* C19H20INO3 (#1): r2SCAN+rVV10 convex hull distance ΔE_hull 180 meV/atom, cohesive energy 4.91 eV/atom, mass density 1.70 g/cm³, formation energy with SOC -0.179 eV/atom
* SrLa2Rh4As4 (Pmmm): r²SCAN bulk elastic modulus 103 GPa